As measured, Mn3Si2Te6 (hexagonal, P-31c) at ambient pressure has a = 7.029 Å. trigonal manganese silicon telluride (space group P-31c) (under 3 GPa pressure) was studied in PBEsol (remark: not the ground state), where its a-axis lattice constant equals 6.933 Å, its length of lattice vector c equals 11.94 Å, its volumetric mass density equals 6.592 g cm⁻³, its mean NN distance equals 2.531 Å, its smallest first-neighbour distance of manganese equals 2.686 Å and its maximum first-shell bond length around manganese equals 2.782 Å.
Within rMS-RPBEl, tetragonal Al3Ir2Mn (space group P4/mmm) ((110) plane strained biaxially by -1.2%) is found to have a calculated band gap of 0.0 eV.
Within r²SCAN, tetragonal potassium uranate (space group I4/mmm) ((100) plane strained biaxially by +2%) is found to have a lowest optical-branch frequency at the BZ center (negative for an imaginary mode) of 92.39 1/cm, an average ε∞ of 3.513 and an isotropically averaged refractive index n(λ → ∞) of 1.874.
monoclinic Ag3Au4Zr2 (space group C2/m) was studied in HSE06, where its volume equals 18 A^3/atom.
tetragonal Ni4FeMn3 (space group P4/mmm) was studied in PET-OMat-S (machine-learned potential), where its volume equals 12 A^3/atom.
Within HSE06, orthorhombic Ir3Ru2NiBa3As6 (space group F222) ((100) plane strained biaxially by +2.4%) is found to have a density of states within about 0.4 eV of the Fermi energy of 0.456 states/eV per atom, a strain energy of 11.29 meV atom⁻¹ and an average in-plane stress (σxx + σyy)/2 (tensile > 0) of 3.160 GPa.
rhombohedral SnGe6Se3Te4 (space group R3m) was studied in r²SCAN (remark: doubtful: it includes the strain energy of another functional's geometry), where its E_f equals -0.1 eV/atom.
Within HSE06+D3(BJ), C4H8N10S8 (space group P-1) is found to have a volume of 13 A^3/atom.